Computed values

With DFT-r2SCAN, we obtain for an ordered substitutional alloy with Au occupying 1/16 of the Mo sites in Mo (#229) (neutral Mo15Au cell of symmetry Pm-3m, in tension along [100], other stresses relaxed) a true tensile stress (at 12.5% tensile strain) of 21.7 GPa and a true tensile stress (at 15% tensile strain) of 20.6 GPa.

With r2SCAN+rVV10, we obtain for a surface O atom (bonded to 2 Hf, and to C of the adsorbate; 2.2 Å below the adsorbate-free surface's top heavy atom) beside intact adsorbed CH2 on amorphous HfO2 with 6.7 OH per nm² (coverage 0.84 per nm²) (remark: one small patch, and a learned potential made the glass; at best metastable, as a reacted form is lower; a bond of the surface opens) a shortest bond length O-Hf of 2.13 Å, a longest bond length O-Hf of 2.16 Å and a bond length O-C (to the adsorbate) of 1.44 Å.